DFT results

## SbAsSSe2 (Cm, #8)
PBE0 results
remark: doubtful: it includes the strain energy of another functional's geometry
ΔE_mix vs. R-3m Sb2SSe2 and R-3m As2SSe2: -14.98 meV per atom